Ni5Pt2Fe2 (C2/m); MACE-MPA-0 (machine-learned potential); bulk modulus: 199 GPa
Co6Mn3CrNb2 (C2/m); HSE (remark: doubtful: it includes the strain energy of another functional's geometry); formation energy: -0.1 eV/atom